Formula & Case & Theory & Remark & Result \\
\hline
OH-terminated amorphous SiO2 (4.1 OH nm⁻²) & band of the bend of OH bonded to Si (mixed with the Si-O stretch of OH bonded to Si; the 2nd highest in wavenumber of 3 such; 2 modes per cell), slab model with a cell area of 1.5 nm² & r2SCAN+rVV10 & such values missed their lab check in r2SCAN+rVV10; one small patch, and a learned potential made the glass & harmonic wavenumber of the band's lowest mode 985 cm-1; harmonic wavenumber of the band's highest mode 997 cm-1; harmonic wavenumber (as seen by a field normal to the surface) 995 cm-1; harmonic wavenumber (as seen by a field parallel to the surface) 987 cm-1 \\
Si(100)-(2×1) surface made up of H–Si–Si–NH2 dimers with all NH2 groups on one side of the row & band of the bend of SiH bonded to three Si (2 modes per cell) at the reacting site after the step N-H* + Hf(NEtMe)4 → N-Hf(NEtMe)3* + HNEtMe, slab model with a cell area of 1.2 nm² & r2SCAN+rVV10 & the product may have lower forms & harmonic wavenumber of the band's lowest mode 600 cm-1; harmonic wavenumber of the band's highest mode 619 cm-1 \\